| Compound | Space group | System | Method | Remark | Nearest-neighbor Ir-Se distance (charge state 0) [Å] | off-centre displacement of the Ir atom at charge 0 [Å] | Nearest-neighbor Ir-Se distance (charge state -2) [Å] | off-centre displacement of the Ir atom at charge -2 [Å] |
|---|---|---|---|---|---|---|---|---|
| As2Se3 | C2/m | Ir replacing As (Ir_{As}), on the 4i site with 6 Se neighbours at a mean 2.68 Å | DD-RSH-CAM | this charge state isn't settled | 2.46 | 0.19 | 2.47 | 0.25 |